First-principles data

Within harmonic transition-state theory on rev-vdW-DF2, the surface step IrCl(CO)$_3$* + Al* → Ir(CO)$_3$* + AlCl* on the (111) face of iridium (remark: this method missed its lab check on barriers) is found to have a log10 k$_{fwd}$ (s⁻¹ per site, unit coverages) at 200 °C of 11.6, a log10 k$_{fwd}$ (s⁻¹ per site, unit coverages) at 300 °C of 11.8, a log10 k$_{fwd}$ (s⁻¹ per site, unit coverages) at 400 °C of 12.0 and a lg(k$_{rev}$/s⁻¹) at 300 °C, site-normalised, unit coverages of 0.5.
Within ωB97M-V/SMD//B3LYP-D4, the aqueous cleavage of the Si-C bond of Si(OH)3-C≡CH (a cluster model of a low-k film, as made or after a plasma) by water (3 further explicit waters, in pure water, associative path) (remark: this method missed its lab check) is found to have a Gibbs free energy of the reactant complex relative to the separated reactants at 25 °C of 11.2 kJ mol⁻¹, a G(TS1) − ΣG(isolated reactants) at 25 °C (Si–O bond formation and 2 H transfers) of 83.2 kJ mol⁻¹, a G(adduct intermediate) − G(separated reactants) at 25 °C of 77.0 kJ mol⁻¹, a Gibbs free energy change from the separate reactants to transition state 2 (Si–C bond rupture with 2 H transfers) at 25 °C of 102.0 kJ mol⁻¹ and a ΔG$_{PC}$ relative to isolated reactants (T = 25 °C) of -50.2 kJ mol⁻¹.
Within RPBE//rev-vdW-DF2, CH$_2$CHCH$_2$-precovered Mo(110) (2.7 CH$_2$CHCH$_2$ per nm²) with adsorbed H$_2$O (1.12 nm² cell) (remark: the same calculation in rev-vdW-DF2 missed its lab check on clean surfaces) is found to have an energy of adsorption (negative = exothermic) of -0.08 eV and an E$_{ads}$ − E$_{ads}$(clean surface), positive if weaker of 0.21 eV.
Within r²SCAN+rVV10, the reaction P (adatom) + Ge (top layer) → P (top layer) + Ge (adatom) (incorporation of an adatom) on clean Si(001)-(2×1) with a top layer of Ge (2.36 nm² cell) is found to have a mean P–host bond length (P as an adatom) of 2.32 Å and a d$_{avg}$(P–host) for the bonds of top-layer P of 2.33 Å.
Within rev-vdW-DF2 on r²SCAN+rVV10 geometries, the reaction B-O + H2O → B-OH + H-O of one molecule with one B-O bond in borosilicate glass (BSG) with 4 B atoms per 15 Si atoms (Si$_{30}$B$_8$O$_{72}$ cell) (at one 1.36 Å bond picked as typical, with the attacked B bonded to 3 O, and the leaving O to 1 B and 1 Si at an angle of 125° to the bond) (remark: barely checked against measurements; the glass is a bond-switching model; probably about 0.2 eV too low, to judge by coupled cluster on molecules) is found to have a TS energy (relative to the isolated molecule and bare glass) of 0.71 eV and an E$_a$ (from the molecule's lowest state next to the bond) of 1.08 eV.
Within PBEsol ΔSCF on r²SCAN+rVV10 geometries, a C atom (bonded to 3 H and O) of intact adsorbed MeOH on clean (0001) face of Al$_2$O$_3$ in the alpha phase (coverage 0.73 per nm²) is found to have a C 1s binding energy (referenced to the vacuum level of the adsorbate-free surface, calibrated to one measured line) of 292.64 eV.
the second transition state in the aqueous cleavage of the Si-H bond of Si(GeH3)F2-H (a cluster model of SiGe) by OH⁻ (3 further explicit waters, etchant at 1 mol/L, associative path; at this point: Si-H breaks) was studied in ωB97M-V/SMD//B3LYP-D4, where its Wiberg index of the scissile Si–H bond to the leaving group equals 0.11, its IAO partial charge of the central Si equals 1.61 e and its partial charge on the leaving hydrogen from intrinsic atomic orbital analysis equals -0.54 e.
Within transition-state theory on rev-vdW-DF2//r²SCAN+rVV10 (no better than guessing on published processes), the initial uptake of methoxo(methyl)bis(methylcyclopentadienyl)hafnium with no inhibitor on bare W(110) versus amorphous Si3N4 with 4.3 NH2 and 4.3 NH per nm² (precursor at 10 Pa) (remark: this method missed its lab check on sticking probabilities; first steps on ideal surfaces, not a film's selectivity; one patch of a glass that a learned potential made; the slab has a lower form; this approach missed its lab check on selectivity; uptake on W(110) may be too high) is found to have a log10 of the uptake selectivity for W(110) over Si$_3$N$_4$ (ratio of rates) at 150 °C of 10.3, a log10 of the uptake selectivity for W(110) over Si$_3$N$_4$ (ratio of rates) at 250 °C of 10.1 and a log10 of the uptake selectivity for W(110) over Si$_3$N$_4$ (ratio of rates) at 350 °C of 9.9.
Within PBEsol + Landauer transport, the fcc Al Σ3(112)[1-10] symmetric tilt GB with Ti solute (substituting for Al, 5.12 solute atoms per nm²) (remark: the same calculation in r2SCAN missed its lab check on pure metals' clean boundaries; the solute changed the boundary's structure; may not be converged) is found to have a Δγ$_{GB}$ (specific resistance change from the clean GB) of 0.55 fΩ m², an area-specific resistance of 0.846 fΩ m², a mean reflection coefficient for electrons of 55.8 % and a ballistic Landauer conductance per unit area of 0.6602 ×10¹⁵ S/m².
Within LDA, a WS$_2$/MoS$_2$/WS$_2$ trilayer with AbA BcB AbA stacking (bottom to top) (sites lettered from the bottom, anions in capitals, strained to a common lattice) (remark: not checked against measurements) is found to have an interlayer spacing between layers 1 and 2 from the bottom (nearest atomic planes) of 2.910 Å and an interlayer spacing between layers 2 and 3 from the bottom (nearest atomic planes) of 2.910 Å.
Within PBEsol on r²SCAN+rVV10 geometries, a substrate-free ZrO$_2$ film 8 cation layers thick, cut parallel to the (100) plane of the tetragonal P42/nmc crystal (indexed on a 3.6 × 3.6 × 5.2 Å cell, with 1 HF taken up on each face per 37 Å² cell) (remark: not checked against measurements) is found to have a surface formation energy (mean of both faces, relative to the crystal and free HF at 0 K) of 0.42 J/m^2, an E$_{form}$ from bulk monoclinic P21/c and free molecular HF at 0 K of 202.6 meV per cation and a relative energy of the parent bulk polymorph, referenced to bulk monoclinic P21/c of 78.7 meV per cation.
Within HSE06 ΔSCF on r²SCAN geometries, the C–vacancy complex (C$_\text{O}$–v$_\text{O}$) in HfZrO$_4$ (Pc) (polar orthorhombic phase, Hf and Zr in alternate (001) planes, charge +2, on the O site with 2 Hf at 2.04 to 2.14 Å and 1 Zr at 2.17 Å and the O site with 2 Zr at 2.03 to 2.16 Å and 1 Hf at 2.13 Å, atom: O with 1 C at 1.57 Å, 1 Hf at 2.13 Å and 2 Zr at 2.14 to 2.21 Å, 1.6 Å from the defect) (remark: such values missed their lab check) is found to have an O 1s core-level shift relative to the same site in the perfect crystal of 1.77 eV and an O 1s core-level shift with respect to the site-averaged pristine bulk value of 1.54 eV.
single antimony adatom on suspended monolayer MoS$_2$ (1H polytype) without defects was studied in RPBE on r²SCAN+rVV10 geometries (remark: not checked against measurements), where its penetration barrier through the sheet from the landing site equals 6.45 eV.
Within HSE06 ΔSCF on r²SCAN+rVV10 geometries, a surface O atom (bonded to Si, and to Hf of the adsorbate; 0.4 Å below the adsorbate-free surface's top heavy atom) beside the adsorbed product of the step O-Hf(C5H5)(NMe2)2* + NH3 → O-Hf(C5H5)(NH2)(NMe2)* + HNMe2 (earlier: HfCp(NMe2)3 binds at O-H and loses NMe2 as HNMe2) on silanol-terminated SiO$_2$ (α-cristobalite, (101) face) with 4.9 single ≡Si–OH sites per nm² (coverage 0.61 per nm²) (remark: its lab check passed, but had no case like this; the product may have lower forms) is found to have an O 1s binding energy (referenced to the vacuum level of the adsorbate-free surface, calibrated to one measured line) of 536.72 eV and an O 1s core-level shift with respect to the substrate line of -1.24 eV.
Within transition-state theory on ωB97M-V//r²SCAN+rVV10, the reaction C3H9OSi* + H* → C3H10OSi at a full inhibitor layer of (dimethylamino)trimethylsilane (bound by SiMe3(NMe2) + H* → SiC3H9* + C2H7N; 3.9 per nm²) on a-Ta$_2$O$_5$ (4.7 OH/nm²) (1.27 nm² cell) (remark: r2SCAN+rVV10 missed its lab check on layers' densities and losses; one patch of a glass that a learned potential made; the loss may only thin the layer; the slab has a lower form) is found to have a log10 of the net rate per site in s⁻¹ at 150 °C, ignoring competing reactions of -2.0, a log10 of the net rate per site in s⁻¹ at 250 °C, ignoring competing reactions of 0.8, a log10 of the net rate per site in s⁻¹ at 350 °C, ignoring competing reactions of 2.7 and a log10 of the net rate per site in s⁻¹ at 450 °C, ignoring competing reactions of 4.1.
Within ωB97X-D3(BJ), gaseous ReO3F⁻ (doublet, anion of: fluorotrioxorhenium) is found to have a highest oxygen atomic spin population (Hirshfeld) of 0.10 and a Hirshfeld ρ$_s$(F) of 0.07.